The reaction O-H* + RuCpEt(CO)2 → O-RuEt(CO)2* + CpH (RuCpEt(CO)2 = dicarbonyl(cyclopentadienyl)(ethyl)ruthenium) on TiN(111) with a full monolayer of O at the next-layer N lattice sites and 1/3 ML H bonded to O (0.93 nm² cell) was studied in RPBE//r2SCAN+rVV10 (remark: r2SCAN+rVV10 missed its lab check on barriers; from a constrained structure, not a true saddle), where its activation energy from the adsorbed state equals 1.70 eV and its E_TS − E(separated reactants) equals 1.93 eV.
antipolar ZrO2 (orthorhombic, Pbca, No. 61) with cation-site occupancies of 6.25% Al and 6.25% Ga and a compensating O-site vacancy fraction of 3.12% (stress-free, one quasi-random Zr28Al2Ga2O62 cell) was studied in DFT-LDA (remark: not checked against measurements), where its calculated E_gap (counting any defect levels) equals 3.67 eV.
[Ru(H2O)6]³⁺(aq) + C5H10NO2S⁻(aq) ⇌ [Ru(C5H10NO2S)(H2O)3]²⁺(aq) + 3 H2O (ligand, in any protonation state: L-methioninate) was studied in ωB97M-V/SMD//B3LYP-D4 with 12 explicit outer waters (remark: this method missed its lab check; the method's mean absolute error on like measurements is 1.8 log units), where its lg K for complex formation at 25 °C equals 19.2 and its standard molar Gibbs energy of reaction at 25 °C equals -109.4 kJ/mol.
Sc in place of Al paired with O in place of N at the 180° domain wall on (21-30) in wurtzite AlN (an IDB* with a kink every 2½ cells, whose step moves those kinks, charge +1, defect at (0.333, 0.667, 0) and (0.333, 0.667, -0.5) of the non-polar parent's cell, one defect per 82 Å² of wall) was studied in r2SCAN on r2SCAN+rVV10 geometries (remark: not checked against measurements; uncorrected for its images' field, which can attract the wall), where its energy barrier for the domain wall to step through the defect in the easier direction equals 0.622 eV, its E_b (wall step through the defect, harder direction) equals 0.785 eV, its highest overall energy barrier for domain-wall motion past the defect in the easier direction equals 1.242 eV and its overall migration barrier of the domain wall past the defect in the harder direction equals 1.400 eV.
Interstitial Al in Al5W in P6322 was studied in RPBE + transition-state theory with r2SCAN vibrations (remark: the same calculation in r2SCAN missed its lab check on diffusion in compounds), where its lg D of the migrating defect in the [001] direction (c axis), D in cm² s⁻¹, 300 °C equals -3.3.
the reaction NiCp2* → Ni(cyclo[CCHCHCHCH])(Cp)* + H* on Ni/Si-terminated NiSi(111) precovered with 1.3 (Cp) per nm² (1.54 nm² cell) was studied in harmonic transition-state theory on r2SCAN+rVV10//rev-vdW-DF2 (remark: the same calculation in rev-vdW-DF2 missed its lab check on clean surfaces' barriers; may be too fast, as any rise to the separated fragments isn't counted), where its log10 k_fwd (s⁻¹) at 200 °C equals 7.8, its log10 k_fwd (s⁻¹) at 300 °C equals 8.9 and its log10 k_fwd (s⁻¹) at 400 °C equals 9.7.
Cu(110) slab, initially bare, with Cl surface coverage of 5.6 atoms per square nanometre (0.72 nm² cell) was studied in RPBE//r2SCAN+rVV10 (remark: r2SCAN+rVV10 missed its lab check on level shifts), where its φ equals 5.73 eV and its work function change relative to the unmodified surface equals 1.43 eV.
Within scalar-relativistic Hartree-Fock, an isolated neutral Br–Pb atom pair (lowest electronic state found, relative to the separate atoms) (remark: not checked against measurements; lacks spin-orbit coupling, which matters here) is found to have an interatomic potential at 1.1 Å of 166.5 eV, an interatomic potential at 1.2 Å of 109.8 eV, an interatomic potential at 1.3 Å of 73.46 eV, an interatomic potential at 1.4 Å of 49.43 eV, an interatomic potential at 1.5 Å of 33.11 eV and an interatomic potential at 1.6 Å of 21.87 eV.
Within r2SCAN+rVV10, NF3 on the siloxane-terminated α-quartz SiO2(0001) surface (coverage 0.70 per nm², intact) is found to have a net charge of the adsorbed species by Bader partitioning of -0.01 e and a change in vacuum level on adsorption of -0.07 eV.
Within HSE06 ΔSCF on r2SCAN geometries, a Zn atom (neighbours O at 1.92, 1.99 and 2.02 Å; H at 1.64 Å; nearest metal Zn at 2.90 Å; 1.64 Å from the defect) at interstitial H (charge -1; as H on metal; nearest metals Zn at 1.6 Å, Zn at 1.7 Å, Zn at 2.9 Å, Ga at 3.0 Å and Zn at 3.2 Å) in amorphous Ga-Zn oxide (Ga:Zn = 1:2) (remark: not checked against measurements; a learned potential made the glass; usually not the lowest form at this charge; without the cell's charged background, about 0.2 eV higher per unit of positive charge) is found to have a core-electron binding energy shift ΔCEBE of Zn 2p from the Zn mean in the defect-free film of 0.29 eV.
The reaction HfCl4 → HfCl3* + Cl* at a full inhibitor layer of HCOOH (bound by HCOOH + OH* → CHO2* + H2O; 6.7 per nm²), less one molecule per cell, on amorphous HfO2 with 6.7×10¹⁴ OH/cm² (1.19 nm² cell, gas at 10 Pa) was studied in transition-state theory on r2SCAN+rVV10 (remark: not checked against measurements; from a constrained structure, not a true saddle; one patch of a glass that a learned potential made; other bonds change too; with estimated vibrations), where its log10(k_−1/s⁻¹) for the reverse step at 250 °C equals 0.0.
the gas-phase ion-pair formation e⁻ + CHCl=CHCl → CHClCCl⁺ + H⁻ + e⁻ (parent molecule: (Z)-1,2-dichloroethylene) was studied in PBE0-D3(BJ)//ωB97X-D3(BJ) (remark: not checked against measurements), where its thermochemical onset at 0 K equals 12.61 eV.
Within r2SCAN ΔSCF on r2SCAN+rVV10 geometries, a Cl atom (bonded to 3 Rh of the surface; one of 2 alike) of reacted Si2Cl6 (split into 2 × Cl2Si (on Rh) and 2 × Cl (on Rh)) on clean Rh(111) (coverage 1.01 per nm²) (remark: its lab check passed, but had no case like this; other products may be lower) is found to have a Cl 2p3/2 core-level binding energy relative to E_F (calibrated against one experimental peak) of 198.47 eV.
Rh adatom on free-standing graphene with a divacancy was studied in rev-vdW-DF2 on r2SCAN+rVV10 geometries (remark: not checked against measurements; leaving the opening costs more), where its activation energy for penetration of the sheet from the site where it lands equals 0.71 eV.
the electron-induced dipolar dissociation of gaseous ReF6 into F⁻ and ReF5⁺ was studied in ωB97M-V//ωB97X-D3(BJ) (remark: not checked against measurements), where its thermochemical onset at 0 K equals 10.93 eV.
Within r2SCAN + a Boltzmann size-effect model, cubic Laves phase Al2La in Fd-3m (averaged over orientations, single crystal with fully diffuse surfaces) (remark: not checked against measurements; its bulk resistivity comes from a calculation that missed its lab check) is found to have a film resistivity ρ at t = 5 nm, T = 295 K of 68.3 micro-ohm cm, a film resistivity ρ at t = 10 nm, T = 295 K of 59.6 micro-ohm cm, a film resistivity ρ at t = 20 nm, T = 295 K of 55.3 micro-ohm cm and a film resistivity ρ at t = 50 nm, T = 295 K of 52.9 micro-ohm cm.